Computed values

Calculations on the (10-14) surface of YAgTeS in R-3m (ending in S over Ag) with r2SCAN+rVV10 yield a surface energy σ of 0.50 J/m2. Calculations on interstitial hydrogen in 2H-MoSe<sub>2</sub> with HSE06 yield a (1+/0) donor level above the valence band of 0.96 eV and a (1+/0) donor level below the conduction band of 0.46 eV. With HSE06, we obtain for a complex of titanium incorporated on the hafnium sublattice and a silicon antisite on the hafnium site in tetragonal HfSiO<sub>4</sub> in #141 (remark: the host may rearrange around Si_Hf–Ti_Hf(+2)) a (2+/1+) double donor level above the valence band of 0.45 eV and a (2+/1+) double donor level below the conduction band of 6.79 eV. With r2SCAN+rVV10, we obtain for an isolated Cu solute atom in beta-MoTe<sub>2</sub> (remark: it replaces Mo) a heat of solution ΔH<sub>sol</sub> at the solubility limit of 1.30 eV and a volume difference relative to the pure host of 3.4 Å³ per solute atom. With r2SCAN, we obtain for the (110) surface of KHoW2O8 in C2/c (ending in O over 2 O, from the bulk band edges) (remark: 4f levels left out) a conduction band minimum below the vacuum level of 3.20 eV. Calculations on interstitial S in HgCd3S4 in P-43m (in the growth that favours it most) with r2SCAN+rVV10 with HSE06 band edges yield an E<sub>form</sub> (E<sub>F</sub> at midgap) of 1.51 eV. Calculations on the (011) surface of orthorhombic CaNiPt in #74 (outermost layer half a layer of Pt, subsurface Ca) with r2SCAN yield an isotropic surface stress f (tensile positive) of 2.6 N/m. Calculations on a complex of titanium incorporated on the hafnium sublattice and barium incorporated on the hafnium sublattice in monoclinic HfO<sub>2</sub> in #14 with r2SCAN yield a metastable (1-/2-) double acceptor level above the valence band of 0.94 eV.